compound & symmetry & system & method & mean atomic volume [A^3/atom] \\
\hline
LaSr$_{4}$Ba & Amm2, #38 & - & r2SCAN & 53 \\
rhombohedral AlBiO$_{3}$ & R3c, #161 & (11$\bar{2}$0)-plane biaxial strain: -0.5% & HSE06 & 11 \\
Ti3PbO & Pm-3m & - & TM & 15 \\
Hf5RhIr4 & P4/mmm & - & r2SCAN & 17 \\